First-principles data

With GFN1-xTB (tight binding), we obtain for a free-standing 2D crystal of WMoSe<sub>4</sub> (+3% biaxial strain in its plane) a calculated band gap of 1.2 eV. Calculations on TlCd [P4/mmm] with DFT (LDA) yield a calculated band gap of 0.0 eV.